Calculated properties

rev-vdW-DF2 run on SiF2 on MnP-type RhSi(011), Si-terminated, in the b < a < c axis setting finished: change in zero-point vibrational energy (ZPVE) upon adsorption = 0.06 eV, q_ads (Bader) = 0.39 e, change in work function due to adsorption of one adsorbate per 1.58 nm² = 0.21 eV, upper end of the adsorbate's harmonic vibrational spectrum = 842 cm^-1
rev-vdW-DF2 run on CH3 adsorbed on Al/Rh-terminated RhAl(110) finished: change in zero-point vibrational energy (ZPVE) upon adsorption = 0.11 eV, q_ads (Bader) = -0.50 e, change in work function due to adsorption of one adsorbate per 1.01 nm² = -0.32 eV, upper end of the adsorbate's harmonic vibrational spectrum = 2900 cm^-1
rev-vdW-DF2 run on cyclo[CH(SiCl3)CHCHCHCH] adsorbed on Si-terminated C49-TiSi2(021) (axes a < c < b) finished: change in zero-point vibrational energy (ZPVE) upon adsorption = 0.03 eV, q_ads (Bader) = -1.10 e, change in work function due to adsorption of one adsorbate per 1.36 nm² = -0.17 eV, upper end of the adsorbate's harmonic vibrational spectrum = 3112 cm^-1
rev-vdW-DF2 run on HCl adsorbate on the mixed molybdenum/nitrogen termination of beta-Mo2N(001) (remark: some starts fell apart, so it may be short-lived) finished: change in zero-point vibrational energy (ZPVE) upon adsorption = 0.03 eV, q_ads (Bader) = 0.00 e, change in work function due to adsorption of one adsorbate per 1.08 nm² = -0.28 eV, upper end of the adsorbate's harmonic vibrational spectrum = 2601 cm^-1